When Ca6 Se1 Te5 in C2/m is calculated with PBEsol, the harmonic average of the effective mass of holes over crystal directions is 0.316 mₑ.
We ran HSE06 on the point defect Si_Co (q = 0) (next to 4 Co, 4 Ir and 5 Si) in Co3 Ir1 Si2 in Pmc21 (24-atom cell, from the pure elements) (remark: doubtful: it includes the strain energy of another functional's geometry) and found that its formation energy E_f is 0.41 eV.
We ran PBEsol on Nb1 Zn5 Zr4(110) surface in P4/mmm (4.8 Å film) and found that its surface formation energy is 1.82 J m-2.
We ran HSE06 on PbCdSn2Te4 in Imma (remark: doubtful: it includes the strain energy of another functional's geometry) and found that its heat of formation is -0.33 eV atom⁻¹.
We ran r2SCAN on Fe4 Hf5 Zn1(101) surface in P4/mmm (12.2 Å film) and found that its ⟨dNN⟩ is 2.625 angstrom, its vertical distance between the film's topmost and bottommost nuclei is 11.24 angstrom and its min. internuclear distance is 2.455 angstrom.
When Li substituting for Pd (site 3 of 5) in Pd12Au3Bi in P4/mmm (1 in 24) is calculated with PET-OMat-S (machine-learned potential), the energy of substitution is -1.13 eV.
We ran LDA on the point defect I_Te (site 1 of 2) in Sb1 Sc4 Te3 in C2/m (1 in 18) (remark: doubtful: it includes the strain energy of another functional's geometry) and found that its energy of substitution is 0.66 eV.
We ran HSE06 on CsTlTcFCl5 in Imm2 (remark: doubtful: the average over energy may be far from the value at the Fermi level itself, and can even change the other way) and found that its electronic DOS in a window of about ±0.4 eV centered on the Fermi energy is 0.343 states/eV per atom.